r2SCAN predicts that YRuRhB₂ [No. 119] has an average volume of yttrium atoms by Bader partitioning of 14.8 Å3, an average volume of ruthenium atoms by Bader partitioning of 17.1 Å3, an average volume of rhodium atoms by Bader partitioning of 16.9 Å3 and an average volume of boron atoms by Bader partitioning of 11.0 Å3.

r2SCAN predicts that V2Sb [I4/mmm] has an average volume of vanadium atoms by Bader partitioning of 12.9 Å3 and an average volume of antimony atoms by Bader partitioning of 28.9 Å3.

r2SCAN predicts that Ca₂ZnGa₃ [No. 8] has an average volume of calcium atoms by Bader partitioning of 14.4 Å3, an average volume of zinc atoms by Bader partitioning of 21.5 Å3 and an average volume of gallium atoms by Bader partitioning of 24.8 Å3.

r2SCAN gives LaNiPN [No. 129] an average volume of lanthanum atoms by Bader partitioning of 19.2 Å3, an average volume of nickel atoms by Bader partitioning of 11.6 Å3, an average volume of phosphorus atoms by Bader partitioning of 13.1 Å3 and an average volume of nitrogen atoms by Bader partitioning of 14.8 Å3.

r2SCAN predicts that K₃Sc₂PuS₆ [No. 12] has an average volume of potassium atoms by Bader partitioning of 20.8 Å3, an average volume of scandium atoms by Bader partitioning of 10.5 Å3, an average volume of plutonium atoms by Bader partitioning of 20.4 Å3 and an average volume of sulfur atoms by Bader partitioning of 31.6 Å3.

r2SCAN predicts that BaRhIn [No. 12] has an average volume of barium atoms by Bader partitioning of 28.9 Å3, an average volume of rhodium atoms by Bader partitioning of 25.6 Å3 and an average volume of indium atoms by Bader partitioning of 30.9 Å3.

r2SCAN predicts that Ca₃Ag₂Si₄O₁₄ [No. 15] has an average volume of silver atoms by Bader partitioning of 13.5 Å3, an average volume of calcium atoms by Bader partitioning of 12.6 Å3, an average volume of silicon atoms by Bader partitioning of 2.8 Å3 and an average volume of oxygen atoms by Bader partitioning of 15.2 Å3.

r2SCAN predicts that HfZrFeRh [F-43m] has an average volume of hafnium atoms by Bader partitioning of 14.1 Å3, an average volume of zirconium atoms by Bader partitioning of 13.7 Å3, an average volume of iron atoms by Bader partitioning of 17.2 Å3 and an average volume of rhodium atoms by Bader partitioning of 22.5 Å3.

r2SCAN+rVV10 gives Ba7AgSb2O2 [I4/mmm] an average volume of barium atoms by Bader partitioning of 29.8 Å3, an average volume of silver atoms by Bader partitioning of 50.6 Å3, an average volume of antimony atoms by Bader partitioning of 59.0 Å3 and an average volume of oxygen atoms by Bader partitioning of 16.5 Å3.

r2SCAN+U gives Li6CoOF6 [C2/m] an average volume of lithium atoms by Bader partitioning of 2.8 Å3, an average volume of cobalt atoms by Bader partitioning of 8.8 Å3, an average volume of oxygen atoms by Bader partitioning of 12.0 Å3 and an average volume of fluorine atoms by Bader partitioning of 13.3 Å3.

r2SCAN+U predicts that RbCoSbF₆ [No. 143] has an average volume of rubidium atoms by Bader partitioning of 26.4 Å3, an average volume of cobalt atoms by Bader partitioning of 9.9 Å3, an average volume of antimony atoms by Bader partitioning of 19.4 Å3 and an average volume of fluorine atoms by Bader partitioning of 15.8 Å3.

r2SCAN gives Ca₂Au₂Sn [No. 127] an average volume of calcium atoms by Bader partitioning of 13.6 Å3, an average volume of gold atoms by Bader partitioning of 30.2 Å3 and an average volume of tin atoms by Bader partitioning of 33.2 Å3.

r2SCAN predicts that YCu₂Ge₂ [No. 139] has an average volume of yttrium atoms by Bader partitioning of 15.7 Å3, an average volume of copper atoms by Bader partitioning of 14.2 Å3 and an average volume of germanium atoms by Bader partitioning of 19.7 Å3.

r2SCAN gives TmPdZn [No. 62] an average volume of thulium atoms by Bader partitioning of 15.6 Å3, an average volume of palladium atoms by Bader partitioning of 23.8 Å3 and an average volume of zinc atoms by Bader partitioning of 16.4 Å3.

r2SCAN gives Cu₂Zn₈Al [No. 12] an average volume of copper atoms by Bader partitioning of 13.2 Å3, an average volume of zinc atoms by Bader partitioning of 14.1 Å3 and an average volume of aluminum atoms by Bader partitioning of 11.8 Å3.

r2SCAN gives NiIn₃Sn [No. 12] an average volume of nickel atoms by Bader partitioning of 15.8 Å3, an average volume of indium atoms by Bader partitioning of 23.7 Å3 and an average volume of tin atoms by Bader partitioning of 26.3 Å3.